1. TaW₂TiSe₈ [Pmm2, no. 25]: LDA (remark: doubtful: it includes the strain energy of another functional's geometry) formation energy -0.73 eV per atom
2. ZrGe₂O₆ [C222, no. 21]: PBE (remark: doubtful: it includes the strain energy of another functional's geometry) formation energy -2.08 eV per atom
3. Ge₆O [P3̄1c, no. 163]: PBE (remark: doubtful: it includes the strain energy of another functional's geometry) formation energy 0.13 eV per atom
4. LiGaO₂ [P4/mmm, no. 123]: MS2 (remark: doubtful: it includes the strain energy of another functional's geometry) formation energy -1.85 eV per atom
5. Al2PAs [Pmn21]: PET-OMAD-S (machine-learned potential) formation energy -0.50 eV per atom
6. Co3Ni [P63/mmc]: PBEsol formation energy -0.02 eV per atom
7. Tl₄C₂TeSe [R3m, no. 160]: PBEsol formation energy 0.86 eV per atom
8. SnTe [P6₃/mmc, no. 194]: rev-vdW-DF2 formation energy -0.25 eV per atom [measured: SnTe (Fm-3m): formation enthalpy = -14.5 kcal/mol (298 K)]
9. Ga₂NP [P3m1, no. 156]: PET-OMAD-S (machine-learned potential) formation energy -0.25 eV per atom
10. Li₃Al [I4/mmm, no. 139]: SevenNet-l3i5 (machine-learned potential) formation energy -0.09 eV per atom
11. MoReTe₄ [P6̄m2, no. 187]: r²SCAN (remark: doubtful: it includes the strain energy of another functional's geometry) formation energy -0.04 eV per atom
12. GaAl₄As₃Sb₂ [R3m, no. 160]: PET-OMat-S (machine-learned potential) formation energy -0.28 eV per atom
13. Na₆NiB₄O₁₀ [P1̄, no. 2]: PBE+U formation energy -2.35 eV per atom
14. Li₂SrNb₂S₇ [I4/mmm, no. 139]: MACE-MPA-0 (machine-learned potential) formation energy -1.08 eV per atom
15. Au₂AgInSn [P6̄m2, no. 187]: PBEsol formation energy -0.13 eV per atom
16. Sr₂Tl₂NP [Pmmm, no. 47]: PBEsol formation energy -0.12 eV per atom
17. Sn₃ZnO₄ [Cmmm, no. 65]: MACE-MPA-0 (machine-learned potential) formation energy -0.98 eV per atom
18. TiTaRu₂ [P4/mmm, no. 123]: PBE formation energy -0.55 eV per atom
19. Ba₂LaNbO₆ [C2/m, no. 12]: r2SCAN+rVV10 formation energy -3.36 eV per atom
20. TaWN₂ [Imm2, no. 44]: PET-OMAD-S (machine-learned potential) formation energy -0.87 eV per atom
21. ordered In₀.₅Ga₀.₅P [Aem2, no. 39]: PET-OMAD-S+D3(BJ) (machine-learned potential) formation energy -0.25 eV per atom
22. SrMgTi₂O₆ [I4mm, no. 107]: rSCAN (remark: doubtful: it includes the strain energy of another functional's geometry) formation energy -3.24 eV per atom
23. Mo₆Ni₁₁C₅ [C2/m, no. 12]: PBE formation energy 0.01 eV per atom
24. Ta₃Si₅Ge₈ [Pmm2, no. 25]: PW91 formation energy 0.47 eV per atom
25. Ti₃Si₃N₈ [P6̄, no. 174]: PET-OMat-S (machine-learned potential) formation energy -1.17 eV per atom
26. KMn₂As₂ [I4/mmm, no. 139]: PBE (remark: not the ground state) formation energy -0.34 eV per atom
27. ordered InP₀.₂₅As₀.₇₅ [Amm2, no. 38]: LDA formation energy -0.22 eV per atom
28. HfGeSi [Fdd2, no. 43]: PBEsol formation energy -0.57 eV per atom
29. MnFeCo3Pt3 [R-3m]: PBEsol formation energy -0.08 eV per atom
30. ordered InSe₀.₆₂₅S₀.₃₇₅ [P3m1, no. 156]: r2SCAN+D3(BJ) formation energy -0.70 eV per atom
31. ScGa₂AlO₆ [R3, no. 146]: SevenNet-0 (machine-learned potential) formation energy -2.56 eV per atom
32. ordered PbS₀.₅Se₀.₅ [Pmm2, no. 25]: PBE formation energy -0.54 eV per atom